DFT results

DFT-r2SCAN run on Na₃Li₂NpO₆ (space group C2/m, #12) finished: E_hull = 8 meV/atom, cohesive energy = 4.65 eV per atom, density = 5.07 g/cm³, formation energy with SOC = -2.374 eV per atom